The reaction O-H* + Ru(EtCp)2 → O-Ru(EtCp)* + EtCpH (Ru(EtCp)2 = bis(ethylcyclopentadienyl)ruthenium) at a full inhibitor layer of HCOOH (bound by HCOOH + OH* → CHO2* + H2O; 4.1 per nm²), less one molecule per cell, on amorphous SiO2 with 4.1 OH per nm² (1.45 nm² cell) was studied in r²SCAN+rVV10 (remark: not checked against measurements; from a constrained structure, not a true saddle; one patch of a glass that a learned potential made; the slab has a lower form), where its ETS relative to the separated reactants equals 1.99 eV and its activation energy from the adsorbed state equals 2.87 eV.